gaseous Pt(CO)2(thf)⁻, doublet, in loosely held pieces, anion of: dicarbonyl(tetrahydrofuran)platinum / ωB97X-D3(BJ) / q_Hirshfeld(Pt) -0.20 e / spin population (Hirshfeld) of the platinum atom 0.14
gaseous PtCp2⁻, doublet, rearranged, anion of: bis(cyclopentadienyl)platinum / ωB97X-D3(BJ) / q_Hirshfeld(Pt) 0.20 e / spin population (Hirshfeld) of the platinum atom 0.52